DFT results

Calculations on boron in an interstitial position (B$_{\mathrm{i}}$) in V$_2$N (space group P-31m, no. 162) (most stable site, B taken from B2H6 with release of H2) with r2SCAN+rVV10 on rescaled r2SCAN geometries (remark: not checked against measurements; the lowest interstitial has a host atom off its site, which may take a high barrier to reach; in the undisturbed crystal it would dissolve less, bind to vacancies more strongly and perhaps move faster) yield a solution energy without ZPE correction of 0.65 eV and a dissolution energy with r2SCAN zero-point correction of 0.34 eV.
Calculations on a gold atom occupying a tungsten lattice site (AuW) in W$_2$C (space group P-31m, no. 162) with r2SCAN (remark: not checked against measurements) yield an Au impurity formation energy, referenced to bulk Au and bulk W of 2.64 eV.
With optB86b-vdW on r2SCAN geometries, we obtain for a hafnium atom occupying a tungsten lattice site (HfW) in W$_2$N (space group I4$_1$/amd, no. 141) (remark: not checked against measurements; the host's order may not be its lowest) a Hf impurity formation energy, referenced to bulk Hf and bulk W of -2.21 eV.
Calculations on Ir_i in amorphous Nb$_2$O$_5$ (charge -1, Fermi level at mid-gap, mean over cells' lowest sites) with DD-PBE0 on r2SCAN geometries (remark: not checked against measurements; a learned potential made the glass; the glass settled further in some cells) yield an insertion energy relative to an isolated Ir atom of -2.42 eV.
With RPBE on r2SCAN geometries, we obtain for a zinc atom occupying a molybdenum lattice site (ZnMo) in Mo$_3$Al (space group Pm-3n, no. 223) (rich limits set by the pure elements or spontaneous vacancies, ignoring other compounds) (remark: not checked against measurements) a solution energy of Zn under Mo-rich conditions, relative to bulk Zn of 1.58 eV and a solution energy of Zn under Al-rich conditions, relative to bulk Zn of 1.27 eV.
Calculations on a zinc atom occupying a titanium lattice site (ZnTi) in Ti$_2$AlN (space group P6$_3$/mmc, no. 194) with RPBE on r2SCAN geometries (remark: not checked against measurements) yield a Zn impurity formation energy, referenced to bulk Zn and bulk Ti of 2.79 eV.
With r2SCAN, we obtain for P at a vacancy trap on the Ta sublattice of TaN (space group P-6m2, no. 187) (P next to 2 N, including the vacancy's formation, P taken from P2 gas, removed Ta referred to the pure element) (remark: not checked against measurements) a solution energy without ZPE correction of 4.39 eV and a heat of solution with zero-point correction of 4.41 eV.
Calculations on helium in an interstitial position (He$_{\mathrm{i}}$) in Mo$_3$Si (space group Pm-3n, no. 223) (most stable site, He taken from He gas) with PBEsol on rescaled r2SCAN geometries (remark: not checked against measurements) yield a solution energy without ZPE correction of 5.38 eV and a dissolution energy with r2SCAN zero-point correction of 5.48 eV.
With r2SCAN, we obtain for Cd_i in amorphous Si$_3$N$_4$ (charge +1, Fermi level at mid-gap, mean over cells' lowest sites) (remark: not checked against measurements; a learned potential made the glass; the guest binds to a flaw of the glass in some cells; charge or spin leaves the guest in some cells) a formation energy in the Cd-rich limit (bulk Cd reference) of 1.87 eV and an insertion energy relative to an isolated Cd atom of 0.80 eV.
With DD-PBE0 on r2SCAN geometries, we obtain for Ni_i in amorphous Al$_3$O$_3$N (charge +2, Fermi level at mid-gap, mean over cells' lowest sites) (remark: not checked against measurements; a learned potential made the glass; the glass settled further in some cells) an insertion energy relative to an isolated Ni atom of -2.30 eV.
With DD-PBE0 on r2SCAN geometries, we obtain for an extra Co atom in amorphous SiO2 of ordinary density, built by bond switching (charge +1, Fermi level at mid-gap, mean over cells' lowest sites) (remark: not checked against measurements; the glass is a bond-switching model) an insertion energy relative to an isolated Co atom of -1.91 eV.
Calculations on an extra Sb atom in hydrogenated amorphous silicon carbide (SiC:H) with 42% H (charge +1, Fermi level at mid-gap, mean over cells' lowest sites) with r2SCAN (remark: not checked against measurements; the glass is a bond-switching model; the glass settled further in some cells) yield a formation energy in the Sb-rich limit (bulk Sb reference) of 2.69 eV and an insertion energy relative to an isolated Sb atom of 0.15 eV.
With PBEsol on r2SCAN geometries, we obtain for a nickel atom occupying a palladium lattice site (NiPd) in Pd$_2$Si (space group P-62m, no. 189) (the lowest of the inequivalent sites) (remark: not checked against measurements) a Ni impurity formation energy, referenced to bulk Ni and bulk Pd of 0.31 eV.
Calculations on an interstitial Co atom in phosphosilicate glass with P/Si ratio 1/8 (charge +1, Fermi level at mid-gap, mean over cells' lowest sites) with HSE06 on r2SCAN geometries (remark: not checked against measurements; the glass is a bond-switching model) yield an insertion energy relative to an isolated Co atom of -2.32 eV.
Calculations on an interstitial silver impurity in amorphous hydrogenated carbon (a-C:H, 36% H) (charge +1, Fermi level at mid-gap, mean over cells' lowest sites) with PBEsol on r2SCAN geometries (remark: not checked against measurements; the glass is a bond-switching model) yield a formation energy in the Ag-rich limit (bulk Ag reference) of 2.26 eV and an insertion energy relative to an isolated Ag atom of -0.83 eV.
With r2SCAN, we obtain for a potassium atom occupying a silicon lattice site (KSi) in WSi$_2$ (space group I4/mmm, no. 139) (remark: not checked against measurements; may not be converged with the cell's size) a K impurity formation energy, referenced to bulk K and bulk Si of 7.05 eV.
With r2SCAN, we obtain for a cobalt atom occupying a carbon lattice site (CoC) in HfC (space group Fm-3m, no. 225) (rich limits set by the pure elements or spontaneous vacancies, ignoring other compounds) (remark: not checked against measurements) a solution energy of Co under Hf-rich conditions, relative to bulk Co of 3.64 eV and a solution energy of Co under C-rich conditions, relative to bulk Co of 5.08 eV.
With r2SCAN, we obtain for a hafnium atom occupying a titanium lattice site (HfTi) in Ti$_5$Si$_3$ (space group P6$_3$/mcm, no. 193) (the lowest of the inequivalent sites) (remark: not checked against measurements) a Hf impurity formation energy, referenced to bulk Hf and bulk Ti of -0.08 eV.
Calculations on one triplet O2 molecule in GeS$_2$ (amorphous) (at one cell's lowest site, centred 3.28 Å from the nearest atom of the undisturbed glass, closest contact O to Ge 3.02 Å) with r2SCAN on r2SCAN+rVV10 geometries (remark: not checked against measurements; a learned potential made the glass; the search can miss sites where the gas takes an electron or reacts) yield a solution energy (relative to the free gas, negative if bound) of -0.05 eV.
Calculations on cobalt in an interstitial position (Co$_{\mathrm{i}}$) in TiSi (space group Pnma, no. 62) with RPBE on r2SCAN geometries (remark: not checked against measurements) yield a Co defect formation energy (reference: elemental bulk Co) of 1.48 eV.
With PBEsol on r2SCAN geometries, we obtain for an extra Au atom in amorphous Al2O3 (charge -1, Fermi level at mid-gap, mean over cells' lowest sites) (remark: not checked against measurements; a learned potential made the glass) a formation energy in the Au-rich limit (bulk Au reference) of 2.67 eV and an insertion energy relative to an isolated Au atom of -1.06 eV.
Calculations on an antimony atom occupying a nitrogen lattice site (SbN) in WN (space group Pm-3m, no. 221) with PBEsol on r2SCAN geometries (remark: not checked against measurements) yield a Sb impurity formation energy, referenced to bulk Sb and N$_2$ of 7.28 eV.
With r2SCAN, we obtain for helium in an interstitial position (He$_{\mathrm{i}}$) in Ni$_2$Si (space group Pnma, no. 62) (most stable site, He next to 2 Ni, host Ni displaced off the lattice sites, He taken from He gas) (remark: not checked against measurements) a solution energy without ZPE correction of 4.77 eV and a heat of solution with zero-point correction of 4.90 eV.
With RPBE on r2SCAN geometries, we obtain for Ga on Ru's site in Ru2Al3 (space group I4/mmm) (rich limits set by the pure elements or spontaneous vacancies, ignoring other compounds) (remark: not checked against measurements) a solution energy of Ga under Ru-rich conditions, relative to bulk Ga of 1.77 eV and a solution energy of Ga under Al-rich conditions, relative to bulk Ga of 0.08 eV.
With r2SCAN+rVV10 on rescaled r2SCAN geometries, we obtain for argon in an interstitial position (Ar$_{\mathrm{i}}$) in TiSi$_2$ (space group Fddd, no. 70) (most stable site, Ar takes a site of Si and pushes that atom out, Ar next to 5 Ti and 10 Si, host Si displaced off the lattice sites, Ar taken from Ar gas) (remark: not checked against measurements; the small cell strains the interstitial, raising its energy) a solution energy without ZPE correction of 8.36 eV and a dissolution energy with r2SCAN zero-point correction of 8.40 eV.
Calculations on boron in an interstitial position (B$_{\mathrm{i}}$) in Nb$_4$N$_3$ (space group I4/mmm, no. 139) (most stable site, B next to 6 Nb, B taken from α-rhombohedral B) with r2SCAN (remark: not checked against measurements) yield a solution energy without ZPE correction of -0.73 eV.
With RPBE on r2SCAN geometries, we obtain for a rhenium atom occupying a niobium lattice site (ReNb) in NbC (space group Fm-3m, no. 225) (remark: not checked against measurements; the ideal crystal is unstable in this method) a Re impurity formation energy, referenced to bulk Re and bulk Nb of 2.64 eV.
Calculations on an extra K atom in amorphous TaB2 (relaxed from the largest voids, mean over sites) with PBEsol on r2SCAN geometries (remark: not checked against measurements; a learned potential made the glass) yield a formation energy in the K-rich limit (bulk K reference) of 4.90 eV.
With PBEsol on rescaled r2SCAN geometries, we obtain for B trapped at a vacancy of Al in PtAl2 (space group Fm-3m) (B next to 3 Pt and 3 Al, including the vacancy's formation, B taken from α-rhombohedral B, removed Al referred to the pure element) (remark: not checked against measurements) a solution energy without ZPE correction of 2.73 eV.
Calculations on an extra Sr atom in hydrogenated amorphous silicon carbide (SiC:H) with 42% H (charge 0, mean over cells' lowest sites) with DD-PBE0 on r2SCAN geometries (remark: not checked against measurements; the glass is a bond-switching model) yield an insertion energy relative to an isolated Sr atom of -1.58 eV.
With PBEsol on rescaled r2SCAN geometries, we obtain for B at a vacancy trap on the C sublattice of V$_2$AlC (space group P6$_3$/mmc, no. 194) (B next to 6 V, including the vacancy's formation, B taken from B2H6 with release of H2, removed C referred to the pure element) (remark: not checked against measurements) a solution energy without ZPE correction of 0.87 eV and a dissolution energy with r2SCAN zero-point correction of 0.56 eV.
With PBEsol on r2SCAN geometries, we obtain for Mo on Hf's site in HfB2 (space group P6/mmm) (rich limits set by the pure elements or spontaneous vacancies, ignoring other compounds) (remark: not checked against measurements; may not be converged with the cell's size) a solution energy of Mo under Hf-rich conditions, relative to bulk Mo of 2.40 eV and a solution energy of Mo under B-rich conditions, relative to bulk Mo of -0.84 eV.